Simulation summary

amorphous In-Ga-Zn oxide (In:Ga:Zn = 2:1:3), O atom (bonded to 2 In and 2 Zn at 2.03 to 2.15 Å), defect-free, quenched sample 5; LAK on r2SCAN geometries (remark: such values missed their lab check; a learned potential made the glass); ¹⁷O C_Q 2.02 MHz
amorphous In-Ga-Zn oxide (In:Ga:Zn = 1:1:4), O atom (bonded to 2 In and 2 Zn; 3.36 Å from the defect) at an O vacancy (charge 0; the missing O was bonded to 2 In and 2 Zn; nearest metals In at 1.5 Å, Zn at 1.8 Å, Zn at 2.2 Å, Ga at 3.0 Å and In at 3.1 Å); DFT-r2SCAN (remark: such values missed their lab check; a learned potential made the glass); ¹⁷O C_Q 1.42 MHz; η (EFG) 0.71